Computed values

| Compound | Theory | Remark | Result |
|---|---|---|---|
| the reaction SiH2CH3* → CH3* + SiH2* on Si-terminated PtSi(011) (axes b < a < c) | rev-vdW-DF2 | - | transition-state C–Si bond length for the bond being broken 2.08 Å; modulus of the imaginary harmonic frequency of the transition structure on a rigid slab 165 cm^-1; net adsorbate charge at the transition state from Bader analysis 0.20 e; zero-point energy correction to the forward activation energy -0.04 eV |
| elementary step SiClCH2CHCH2* → CH2CHCH2* + SiCl* on Si-terminated RhSi(011) in the MnP structure (b < a < c setting) | rev-vdW-DF2 | - | transition-state C–Si bond length for the bond being broken 2.52 Å; modulus of the imaginary harmonic frequency of the transition structure on a rigid slab 71 cm^-1; net adsorbate charge at the transition state from Bader analysis -0.29 e; zero-point energy correction to the forward activation energy -0.02 eV |
| SiH3CH3* → CH3* + SiH3* on the Sc/Si-terminated ScSi(010) surface (lattice parameters c < a < b) | rev-vdW-DF2 | - | transition-state C–Si bond length for the bond being broken 2.75 Å; modulus of the imaginary harmonic frequency of the transition structure on a rigid slab 114 cm^-1; net adsorbate charge at the transition state from Bader analysis -1.17 e; zero-point energy correction to the forward activation energy -0.08 eV |
| the reaction SiH3CH3* → CH3* + SiH3* on Si-terminated Mo3Si(110) | rev-vdW-DF2 | - | transition-state C–Si bond length for the bond being broken 2.26 Å; modulus of the imaginary harmonic frequency of the transition structure on a rigid slab 290 cm^-1; net adsorbate charge at the transition state from Bader analysis -0.58 e; zero-point energy correction to the forward activation energy -0.04 eV |
| cyclo[C(CH2CH3)(SiI3)CHCHCHCH](ad) → C2H5C5H4(ad) + SiI3(ad) on NiSi2(111) (Si-terminated) | rev-vdW-DF2 | - | transition-state C–Si bond length for the bond being broken 2.74 Å; modulus of the imaginary harmonic frequency of the transition structure on a rigid slab 99 cm^-1; net adsorbate charge at the transition state from Bader analysis -1.05 e; zero-point energy correction to the forward activation energy -0.06 eV |
| bond scission in cyclo[C(CH2CH3)(SiH3)CHCHCHCH]* giving (EtCp)* and SiH3* on the Ni-terminated (100) facet of δ-Ni2Si (cell edges b < a < c) | rev-vdW-DF2 | it probably has a faster way to split | transition-state C–Si bond length for the bond being broken 2.68 Å; modulus of the imaginary harmonic frequency of the transition structure on a rigid slab 269 cm^-1; net adsorbate charge at the transition state from Bader analysis 0.01 e; zero-point energy correction to the forward activation energy -0.10 eV |
| surface reaction SiH2CH2CHCH2_ads → CH2CHCH2_ads + SiH2_ads at the Co/Si-terminated (100) surface of CoSi | rev-vdW-DF2 | - | transition-state C–Si bond length for the bond being broken 2.32 Å; modulus of the imaginary harmonic frequency of the transition structure on a rigid slab 189 cm^-1; net adsorbate charge at the transition state from Bader analysis -0.31 e; zero-point energy correction to the forward activation energy -0.03 eV |
| the reaction SiCH3* + H* → CH4* + Si* on Co(0001) | rev-vdW-DF2 | - | transition-state C–Si bond length for the bond being broken 2.19 Å; r(C···H) of the newly forming bond in the transition structure 1.41 Å; modulus of the imaginary harmonic frequency of the transition structure on a rigid slab 1274 cm^-1; net adsorbate charge at the transition state from Bader analysis 0.38 e; zero-point energy correction to the forward activation energy -0.06 eV |
| the reaction SiBrCH3* → CH3* + SiBr* on Si-terminated TaSi2(10-12) | rev-vdW-DF2 | a lower path, on which other bonds change too, may exist | transition-state C–Si bond length for the bond being broken 2.31 Å; modulus of the imaginary harmonic frequency of the transition structure on a rigid slab 282 cm^-1; net adsorbate charge at the transition state from Bader analysis -0.52 e; zero-point energy correction to the forward activation energy -0.05 eV |
| SiBr2CH3(a) → CH3(a) + SiBr2(a) on the Si-terminated (111) surface of TiSi2 with the C54 structure | rev-vdW-DF2 | - | transition-state C–Si bond length for the bond being broken 2.28 Å; modulus of the imaginary harmonic frequency of the transition structure on a rigid slab 217 cm^-1; net adsorbate charge at the transition state from Bader analysis -0.62 e; zero-point energy correction to the forward activation energy -0.04 eV |
| the reaction SiH2CH3* → CH3* + SiH2* on Cu(111) | rev-vdW-DF2 | - | transition-state C–Si bond length for the bond being broken 2.79 Å; modulus of the imaginary harmonic frequency of the transition structure on a rigid slab 130 cm^-1; net adsorbate charge at the transition state from Bader analysis -0.06 e; zero-point energy correction to the forward activation energy -0.06 eV |